DFT results

| Compound | Symmetry | System | Method | Remark | Result |
|---|---|---|---|---|---|
| Y2ZnAl | P4/mmm | - | vdW-DF3-opt1 | - | formation energy -0.4 eV per atom |
| ordered CdSiP0.5Sb0.5As | C2 | - | HSE12s | - | computed Eg 1.3 eV |
| VTaCN | P31m | - | r2SCAN | - | volume 11 Å3/atom |
| Sc4C2SbAs | P-6m2 | - | LAK | doubtful: it includes the strain energy of another functional's geometry | formation energy -0.8 eV per atom |
| ordered Zr3Ga0.5Al0.5 | P-6m2 | - | r2SCAN | - | formation energy -0.3 eV per atom |
| Ga2AlBSb4 | P-42m | - | LDA | doubtful: the gap is so narrow that the bands may be crossed or inverted | computed Eg 0.1 eV |
| La2S2Se | Immm | - | SCAN+rVV10 | - | volume 33 Å3/atom |
| Cu2ZnSnS2Te2 | Fmm2 | under 4 GPa pressure | HISS | - | computed minimum direct band gap 0.965 eV |
| SrNiGeZn2 | Cmcm | - | r²SCAN+rVV10 | doubtful | electronic DOS in a window of about ±0.2 eV centered on the Fermi energy 0.419 states/eV per atom |
| MnCo3Ga4 | P4/mmm | +3% uniaxial deformation along [001] | r2SCAN | - | volume 12 Å3/atom |
| RuCu2 | Cmcm | - | r2SCAN | - | volume 12 Å3/atom |
| ZnO | P63mc | +1% biaxial strain in the (11-20) plane, other dimensions held | r2SCAN | - | energy difference ΔE with respect to the unstrained lattice 2.389 meV atom⁻¹; avg. in-plane stress (+ = tension) 3.182 GPa |